Computed values

Q: What does rSCAN give for MgBePH (P3m1)?
A: The formation energy is -0.41 eV/atom.

Q: What does AM05 give for CrSn2 (P6222) (remark: not the ground state; doubtful: it includes the strain energy of another functional's geometry)?
A: The formation energy is 0.40 eV/atom.

Task: estimate the r2SCAN+D3(BJ)-ATM result for YTaN2O (Pmc21) (remark: doubtful: it includes the strain energy of another functional's geometry).
Answer: formation energy -2.24 eV/atom

Task: estimate the GGA-PBEsol result for Hf3TiP4 (P3m1).
Answer: formation energy -1.35 eV/atom

Q: What does r²SCAN give for Ir$_2$In$_3$ intermetallic (P$\bar{3}$m1)?
A: The formation energy is -0.23 eV/atom.

Task: estimate the HSE result for SbInO$_3$ (R3c) (remark: doubtful: this method may have relaxed the cell to another structure than the given one).
Answer: formation energy -1.43 eV/atom

Task: estimate the PET-MAD-S 1.6 (machine-learned potential) result for MgIn2Se4 (I-4).
Answer: formation energy -0.93 eV/atom

Task: estimate the r2SCAN+SOC result for Ta$_4$ZrVN$_6$ (tantalum zirconium vanadium nitride) (P$\bar{6}$).
Answer: formation energy -1.38 eV/atom

Q: What does PET-OMAD-S (machine-learned potential) give for PtAl intermetallic (Pnma)?
A: The formation energy is -0.94 eV/atom.
As measured, PtAl (P213) has a formation enthalpy of -47.95 kcal/mol (298 K).

Task: estimate the r2SCAN+D3(BJ) result for ZrSeS4 (P2/m).
Answer: formation energy -0.78 eV/atom

Q: What does GGA-PBEsol give for LaPbO2Cl (P21/m)?
A: The formation energy is -2.37 eV/atom.

Task: estimate the r²SCAN result for TaNbCo$_2$Si$_2$ (tantalum niobium cobalt silicide) (P$\bar{4}$m2).
Answer: formation energy -0.63 eV/atom

Task: estimate the PET-MAD-S 1.6 (machine-learned potential) result for Na$_2$YBiTe$_4$ (sodium yttrium bismuth telluride) (P2/m).
Answer: formation energy -1.13 eV/atom

Q: What does DFT-LDA give for InGa$_3$Al$_2$P$_6$ (indium gallium aluminum phosphide) (Pmm2)?
A: The formation energy is -0.43 eV/atom.

Task: estimate the HSE result for Nb$_2$V$_3$Ni intermetallic (R$\bar{3}$m).
Answer: formation energy -0.08 eV/atom

Task: estimate the BEEF-vdW result for Ru$_3$TiAl$_2$ intermetallic (P$\bar{3}$m1).
Answer: formation energy -0.75 eV/atom

Q: What does GAM give for Au$_3$ZnAl$_2$ intermetallic (P4/mmm)?
A: The formation energy is -0.11 eV/atom.

Task: estimate the r²SCAN result for CuHgInTe$_2$S (P1).
Answer: formation energy -0.36 eV/atom

Q: What does GGA-PBEsol give for Tl$_2$SnCd$_2$Te$_4$ (thallium tin cadmium telluride) (C2/m)?
A: The formation energy is -0.28 eV/atom.

Task: estimate the PET-OMat-S+D3(BJ) (machine-learned potential) result for MgB$_2$Se$_2$S$_2$ (Cm).
Answer: formation energy -0.54 eV/atom

Task: estimate the r²SCAN result for CsYTl$_2$I$_6$ (cesium yttrium thallium iodide) (R3).
Answer: formation energy -1.45 eV/atom

Task: estimate the DFT-LDA result for Ag$_2$GeTe$_3$ (Imm2) (remark: doubtful: it includes the strain energy of another functional's geometry).
Answer: formation energy 0.02 eV/atom

Task: estimate the WC result for zirconium monosilicide (Pm$\bar{3}$m).
Answer: formation energy -0.43 eV/atom
In experiments on ZrSi (phase not stated), the formation enthalpy is -35 kcal/mol (298 K).

Q: What does HSE give for ZrRuIrAl intermetallic (F$\bar{4}$3m)?
A: The formation energy is -1.14 eV/atom.

Q: What does DFT-LDA give for Rb3Na2I5 (Immm) (remark: doubtful: it includes the strain energy of another functional's geometry)?
A: The formation energy is -1.63 eV/atom.

Task: estimate the GGA-PBEsol result for HgGaAlS$_3$Se (P1).
Answer: formation energy -0.68 eV/atom

Q: What does GGA-PBEsol give for CeIrSi$_3$ (cerium iridium silicide) (I4mm)?
A: The formation energy is -0.87 eV/atom.

Task: estimate the PET-OMat-S (machine-learned potential) result for InAuNiSn intermetallic (P3m1).
Answer: formation energy -0.21 eV/atom

Q: What does r²SCAN give for Ir$_2$NiAu$_2$ intermetallic (R$\bar{3}$m)?
A: The formation energy is 0.22 eV/atom.

Q: What does PET-OMat-S (machine-learned potential) give for manganese gallium selenide (I$\bar{4}$2m)?
A: The formation energy is -0.56 eV/atom.

Q: What does vdW-DF-cx give for RuCuZn intermetallic (P4/nmm) (remark: doubtful: it includes the strain energy of another functional's geometry)?
A: The formation energy is -0.05 eV/atom.

Task: estimate the r²SCAN result for SrGa$_2$S$_2$Se$_2$ (Cccm).
Answer: formation energy -1.31 eV/atom